First-principles data

With HSE06 on r2SCAN geometries, we obtain for an O atom (bonded to 1 In, 1 Ga and 2 Zn at 1.84 to 2.29 Å) in InGaZnO4 (amorphous, low density, 5.53 g/cm³) (defect-free, quenched sample 6) (remark: such values missed their lab check; a learned potential made the glass) a NQCC C_Q for ¹⁷O of -3.27 MHz.